Calculated properties

compound	space group	theory	width of the energy range where the principal components of Re ε differ in sign [eV]	interband ε2 averaged over 800–2500 nm
MgAg6Al6	P6/mmm	DFT-r2SCAN	0.00	66
Sr3Zn4	Cmcm, no. 63	DFT-r2SCAN	0.00	36
Ca3Pd7In2	R-3m, no. 166	DFT-r2SCAN	0.00	41
SrCaLa2Te4	P2/m	r2SCAN+rVV10	0.00	3.2
Y4PdSn8	Pmm2	DFT-r2SCAN	0.00	38
Zr8Mn	I4/mmm	DFT-r2SCAN	0.00	48
La3Au4Zn7	C2/m, no. 12	DFT-r2SCAN	0.00	52
Y3Mg3Rh2Pt	P-62m	DFT-r2SCAN	0.00	43
Ti3PtC	Cmcm	DFT-r2SCAN	0.00	42
MgCuIn	P-62m	DFT-r2SCAN	0.00	56
Pt2CuAu8	C2/m	DFT-r2SCAN	0.00	23
Zr2Ni6Al	P-3m1, no. 164	DFT-r2SCAN	0.00	45